According to r2SCAN, rhombohedral Li8PuS6 [#148] has a mean Bader basin volume V_Bader of Li of 3.6 Å³, a mean Bader basin volume V_Bader of Pu of 18.4 Å³ and a mean Bader basin volume V_Bader of S of 35.2 Å³. According to r2SCAN, cubic TmNi4In [#216] has a mean Bader basin volume V_Bader of Tm of 13.6 Å³, a mean Bader basin volume V_Bader of Ni of 13.2 Å³ and a mean Bader basin volume V_Bader of In of 17.1 Å³. According to r2SCAN, monoclinic In2GaF6 [#12] has a mean Bader basin volume V_Bader of In of 21.2 Å³, a mean Bader basin volume V_Bader of Ga of 6.4 Å³ and a mean Bader basin volume V_Bader of F of 13.5 Å³. At the r2SCAN+U+rVV10 level, monoclinic CuRhF5 [#15] shows a mean Bader basin volume V_Bader of Cu of 10.3 Å³, a mean Bader basin volume V_Bader of Rh of 12.1 Å³ and a mean Bader basin volume V_Bader of F of 12.8 Å³. At the r2SCAN level, Mg8Zn2In [Immm] shows a mean Bader basin volume V_Bader of Mg of 9.1 Å³, a mean Bader basin volume V_Bader of Zn of 48.7 Å³ and a mean Bader basin volume V_Bader of In of 59.0 Å³. At the r2SCAN level, rhombohedral La6CoRh2Au [#146] shows a mean Bader basin volume V_Bader of La of 29.2 Å³, a mean Bader basin volume V_Bader of Co of 25.4 Å³, a mean Bader basin volume V_Bader of Rh of 31.2 Å³ and a mean Bader basin volume V_Bader of Au of 34.3 Å³. At the r2SCAN+rVV10 level, orthorhombic Fr2Ni3S4 [#69] shows a mean Bader basin volume V_Bader of Fr of 39.0 Å³, a mean Bader basin volume V_Bader of Ni of 13.6 Å³ and a mean Bader basin volume V_Bader of S of 25.6 Å³. At the r2SCAN level, hexagonal Cr2As [#189] shows a mean Bader basin volume V_Bader of Cr of 12.4 Å³ and a mean Bader basin volume V_Bader of As of 21.0 Å³. At the r2SCAN level, FeCo5 [Cmmm] shows a mean Bader basin volume V_Bader of Fe of 10.6 Å³ and a mean Bader basin volume V_Bader of Co of 11.2 Å³. According to r2SCAN, Ca2Au4Ga3Ge [P-4m2] has a mean Bader basin volume V_Bader of Ca of 14.6 Å³, a mean Bader basin volume V_Bader of Au of 26.5 Å³, a mean Bader basin volume V_Bader of Ga of 16.4 Å³ and a mean Bader basin volume V_Bader of Ge of 19.3 Å³. According to r2SCAN, tetragonal Mg3Ag4Zn4 [#139] has a mean Bader basin volume V_Bader of Mg of 6.1 Å³, a mean Bader basin volume V_Bader of Ag of 23.8 Å³ and a mean Bader basin volume V_Bader of Zn of 17.1 Å³. At the r2SCAN level, orthorhombic ScFe6Al6 [#71] shows a mean Bader basin volume V_Bader of Sc of 11.2 Å³, a mean Bader basin volume V_Bader of Fe of 17.5 Å³ and a mean Bader basin volume V_Bader of Al of 10.4 Å³.